Relaxed structures from a DFT study of the aqueous cleavage of the Ti-N bond of Ti(OH)3-NHTi(OH)3 (a cluster model of the oxidised surface of a nitride of Ti) by oxalic acid; 3 further explicit waters

They can include metastable forms and fragments. Learned potentials proposed many of the starting structures.

An intermediate (2 C, 15 H, 1 N, 13 O and 2 Ti atoms, singlet), relaxed in B3LYP-D4 in a continuum of water:
33
pbc="F F F"
O -1.414 2.047 -0.304
Ti -1.467 0.67 -1.234
O -1.547 1.266 -3.001
O -1.751 -0.779 0.331
N 0.619 0.274 -1.127
Ti 1.787 0.235 0.609
O 1.957 -1.601 0.544
O 3.35 0.792 -0.091
O 1.065 2.317 0.686
O 2.58 0.664 2.465
C 1.818 0.664 3.503
O 2.155 0.91 4.656
C 0.344 0.298 3.156
O -0.535 0.25 4.004
O 0.202 0.056 1.893
O -3.625 0.288 -1.327
O -0.287 -2.935 -0.373
O -1.47 -1.56 -2.477
H -1.201 -0.472 1.097
H -1.541 2.217 -3.186
H -1.375 -1.675 0.128
H 1.025 1.02 -1.702
H 2.754 -1.993 0.151
H 4.054 1.362 0.254
H 0.119 2.36 0.371
H 0.803 -0.594 -1.639
H -0.987 -2.214 -1.928
H -0.366 -3.831 -0.013
H -4.066 0.116 -0.479
H 1.564 2.935 0.128
H 0.557 -2.562 -0.019
H -0.963 -1.487 -3.299
H -4.158 0.962 -1.78

An intermediate (2 C, 15 H, 1 N, 13 O and 2 Ti atoms, singlet), relaxed in B3LYP-D4 in a continuum of water:
33
pbc="F F F"
O -2.014 0.559 -0.432
Ti -1.088 -0.341 -1.65
O -1.611 -0.104 -3.377
O 0.151 -1.648 -1.137
N 0.492 1.054 -1.736
Ti 1.697 1.517 -0.094
O 3.147 2.127 -0.987
O 0.847 3.078 0.247
O 2.378 -0.519 -0.379
O 0.476 0.526 1.166
C 0.373 0.191 2.395
O 1.241 0.386 3.26
C -0.961 -0.52 2.792
O -0.949 -1.205 3.827
O -1.949 -0.342 2.017
O -3.117 -2.562 0.928
O -2.472 -2.029 -1.581
O 3 1.439 1.626
H -1.928 0.308 0.545
H -2.224 0.597 -3.655
H 0.109 -2.546 -1.5
H 0.084 1.936 -2.061
H 4.065 1.816 -0.991
H -0.022 3.165 0.671
H 3.068 -0.622 -1.054
H 1.111 0.742 -2.493
H 2.486 1.119 2.422
H -2.72 -2.289 -0.642
H -2.73 -1.797 1.421
H 1.61 -1.1 -0.665
H -3.309 -1.857 -2.042
H 3.441 2.269 1.866
H -2.681 -3.347 1.294

An intermediate (2 C, 15 H, 1 N, 13 O and 2 Ti atoms, singlet), relaxed in B3LYP-D4 in a continuum of water:
33
pbc="F F F"
O 2.869 -0.442 -0.753
Ti -0.185 1.685 -0.569
O -0.201 3.244 -1.454
O -1.892 1.142 -0.646
N 0.433 0.357 -2.038
Ti 1.362 -1.446 -1.373
O 1.794 -2.154 -2.792
O -2.148 1.222 2.793
O 1.967 -2.958 0.066
O -3.345 -2.86 0.645
C -2.296 -2.203 0.628
O -2.122 -1.023 1.083
C -1.016 -2.831 0.033
O -0.542 -3.852 0.553
O -0.48 -2.187 -0.94
O 1.913 1.889 -0.184
O -0.416 2.616 1.344
O 0.245 0.033 0.754
H 0.485 3.919 -1.584
H -2.326 0.404 2.282
H -2.238 0.354 -0.169
H -0.374 0.115 -2.619
H 2.424 1.034 -0.38
H -3.012 1.653 2.892
H 2.403 -2.629 0.868
H 0.746 0.201 1.566
H 1.098 0.823 -2.662
H 1.197 -3.507 0.36
H 2.355 2.603 -0.67
H -0.684 3.549 1.312
H -1.088 2.141 1.923
H -0.614 -0.432 1.004
H 3.688 -0.46 -1.272

The products' complex (2 C, 15 H, 1 N, 13 O and 2 Ti atoms, singlet), relaxed in B3LYP-D4 in a continuum of water:
33
pbc="F F F"
O -2.165 2.869 0.376
Ti -1.26 1.339 0.916
O -1.012 -0.63 1.725
O 1.361 -3.125 -2.195
N -1.407 1.875 3.028
Ti 1.806 -1.929 -0.879
O 0.35 -2.297 0.282
O 2.127 -0.325 0.582
O 3.206 -2.835 -0.129
O 0.686 -0.45 -1.848
C 1.286 0.425 -2.586
O 0.754 1.365 -3.163
C 2.819 0.164 -2.678
O 3.538 0.884 -3.366
O 3.196 -0.845 -1.979
O -3.605 0.557 1.398
O 0.353 1.644 0.697
O -1.652 0.261 -0.873
H -1.671 3.646 0.073
H -0.468 -1.284 1.169
H 0.618 -2.955 -2.796
H -1.148 2.853 3.187
H -0.279 -2.963 -0.038
H 3.009 0.076 0.54
H -1.819 -1.098 1.991
H -0.793 1.303 3.614
H -2.155 0.749 -1.544
H -4.231 1.294 1.319
H -2.359 1.758 3.386
H 4.146 -2.624 -0.24
H 1.477 0.434 0.604
H -0.806 -0.044 -1.314
H -3.904 -0.092 0.742

The reactants' complex (2 C, 15 H, 1 N, 13 O and 2 Ti atoms, singlet), relaxed in B3LYP-D4 in a continuum of water:
33
pbc="F F F"
O 1.746 -2.62 -1.244
Ti -0.546 2.22 -0.02
O -0.469 3.952 0.484
O 0.109 2.356 -1.779
N 1.225 1.247 0.492
Ti 1.479 -0.748 -0.151
O 1.768 0.275 -2.104
O -0.298 -0.884 -0.892
O 1.001 -1.41 1.449
O -1.582 -2.958 -0.213
C -2.394 -2.73 0.792
O -3.071 -3.61 1.304
C -2.463 -1.276 1.289
O -3.367 -0.56 0.811
O -1.587 -0.932 2.133
O -1.064 1.653 2.029
O -2.201 1.614 -0.39
O 3.313 -0.788 -0.04
H 1.09 -2.855 -1.92
H -0.464 -0.704 -1.829
H 0.633 3.138 -2.017
H 1.993 1.788 0.081
H 2.665 0.608 -2.259
H -1.226 4.495 0.759
H 2.619 -2.832 -1.61
H -1.064 -2.107 -0.511
H 1.379 1.258 1.503
H -1.295 0.684 2.153
H -0.451 1.889 2.743
H -2.686 0.888 0.075
H 1.166 1.07 -2.149
H 3.97 -0.781 -0.751
H 0.07 -1.341 1.784

The reactants' complex (2 C, 15 H, 1 N, 13 O and 2 Ti atoms, singlet), relaxed in B3LYP-D4 in a continuum of water:
33
pbc="F F F"
O -3.176 -0.076 -2.284
Ti -1.788 -0.288 -1.434
O -0.441 -0.443 -2.772
O -2.683 -0.252 0.51
N -1.089 1.606 -0.843
Ti 0.81 1.547 0.036
O 1.251 3.313 -0.187
O 0.173 1.52 1.719
O 0.888 -0.396 -0.072
O 1.902 -1.507 1.967
C 0.981 -2.039 2.736
O 1.24 -2.6 3.79
C -0.458 -1.919 2.211
O -1.052 -0.833 2.461
O -0.906 -2.891 1.565
O 2.954 1.318 0.471
O -1.649 -2.348 -0.947
O 1.425 1.28 -2.072
H 1.302 -0.833 -0.831
H -0.716 -0.44 -3.701
H -2.124 -0.492 1.312
H -1.756 2.04 -0.2
H 1.855 3.727 -0.822
H -1.437 -2.577 0.002
H -3.511 -0.752 0.59
H -1.049 2.218 -1.663
H 1.423 2.088 -2.61
H -1.051 -2.875 -1.501
H 3.237 0.534 0.969
H 1.494 -1.056 1.122
H -0.237 0.71 2.112
H 0.792 0.639 -2.512
H 3.397 2.079 0.88

An intermediate (2 C, 15 H, 1 N, 13 O and 2 Ti atoms, singlet), relaxed in B3LYP-D4 in a continuum of water:
33
pbc="F F F"
O 1.584 2.523 -0.355
Ti 2.275 1.063 0.119
O 2.441 -0.146 -1.3
O 3.876 1.283 1.016
N 0.918 0.165 1.393
Ti -0.601 -1.161 0.703
O -0.819 -2.181 2.124
O 0.654 -1.979 -0.283
O -1.768 0.517 1.218
O -2.207 -1.701 -0.351
C -2.759 -1.328 -1.454
O -3.769 -1.817 -1.941
C -2.055 -0.158 -2.199
O -2.523 0.327 -3.211
O -0.945 0.214 -1.613
O -0.982 2.899 0.539
O 0.526 -4.354 2.769
O 0.264 2.164 -2.67
H -0.48 1.02 -2.088
H 2.132 0.082 -2.191
H 4.23 2.144 1.284
H 1.487 -0.443 1.996
H -0.299 -3.005 2.378
H 1.349 -1.486 -0.791
H -1.485 1.453 0.939
H 0.512 0.864 2.024
H -0.333 2.906 -2.853
H 1.033 -4.239 3.589
H -0.051 2.811 0.211
H -2.713 0.439 1.012
H 1.196 -4.534 2.089
H 0.802 2.435 -1.879
H -1.488 3.222 -0.222

An intermediate (2 C, 15 H, 1 N, 13 O and 2 Ti atoms, singlet), relaxed in B3LYP-D4 in a continuum of water:
33
pbc="F F F"
O -1.801 0.16 0.4
Ti -1.317 -0.6 -1.019
O -2.109 0.396 -2.368
O -0.254 -2.323 -0.246
N 0.646 0.13 -1.24
Ti 2.157 0.306 0.279
O 3.542 0.604 -0.56
O 2.113 -1.592 0.511
O 1.449 2.369 0.358
O 2.708 0.702 2.249
C 1.983 0.916 3.283
O 2.384 1.215 4.406
C 0.446 0.788 3.054
O -0.384 1.232 3.819
O 0.203 0.154 1.929
O -1.151 2.845 0.487
O -0.814 -2.046 -3.043
O -2.852 -2.143 -1.021
H -0.741 0.167 1.537
H -2.636 1.18 -2.148
H 0.678 -2.126 0.099
H 0.546 1.057 -1.665
H -0.687 -1.531 -3.854
H 2.821 -2.129 0.125
H 0.467 2.565 0.43
H 1.066 -0.448 -1.977
H -3.766 -1.821 -0.941
H -0.003 -2.57 -2.946
H -1.52 1.932 0.463
H 1.787 2.929 -0.358
H -0.714 -2.833 0.438
H -2.828 -2.691 -1.824
H -1.42 3.206 1.345
